(110)-oriented TiTaCo2 surface [P4/mmm, tetragonal], 4.0 Å slab
functional: HSE06
electron work function: 4.19 eV

Fe3CoNi [R3m], (11-20) surface, 4.9 Å film
functional: PBEsol
remark: not the ground state
electron work function: 4.31 eV

(010)-oriented Ag5Al surface [Cmmm, orthorhombic], 12.1 Å slab
functional: PBEsol
electron work function: 4.32 eV

PdAsO4 [I41md], (110) surface, 4.6 Å film
functional: LDA
electron work function: 7.51 eV

CrPt5, film with its surfaces parallel to the (010) planes, thickness ≈ 12 Å
functional: LDA
electron work function: 5.71 eV

(110)-oriented La3Pt4Ge2 surface [C2/m, monoclinic], 8.0 Å slab
functional: HSE06
electron work function: 3.32 eV

NiAlP, film with its surfaces parallel to the (110) planes, ca. 12 Å thick, in the ordered crystal's own setting, outermost Al sites occupied by Tl
functional: r²SCAN
electron work function: 4.09 eV

(100)-oriented Y2Rh2Au surface [P4/mbm, tetragonal], 3.6 Å slab
functional: TM
electron work function: 3.38 eV

Ba2LaAg6, film with its surfaces parallel to the (10-10) planes, thickness ≈ 7 Å, indexed as {11-20} in the underlying hexagonal cell
functional: r²SCAN
electron work function: 2.81 eV

(11-20)-oriented ordered Ag3In0.5Al0.5 surface [R-3, rhombohedral], 11.5 Å slab
functional: r2SCAN+SOC
electron work function: 4.11 eV

(100)-oriented ScAgGa surface [Immm, orthorhombic], 4.5 Å slab
functional: PBEsol
electron work function: 4.24 eV

(111)-oriented Mn3Ir surface [Pm-3m, cubic], 4.1 Å slab
functional: PBEsol+SOC
electron work function: 5.18 eV

(100)-oriented Nb6VPt surface [I4/mmm, tetragonal], 9.1 Å slab
functional: PBEsol
electron work function: 4.48 eV

(101)-oriented Hf4CuZn surface [P4/mcc, tetragonal], 5.9 Å slab
functional: BEEF-vdW
electron work function: 3.90 eV

(11-20)-oriented MgScAu2Si2 surface [P-6m2, hexagonal], 8.4 Å slab
functional: r²SCAN
electron work function: 4.33 eV

(110)-oriented Ba5AuAg4 surface [P4/mmm, tetragonal], 8.5 Å slab
functional: r²SCAN
electron work function: 2.41 eV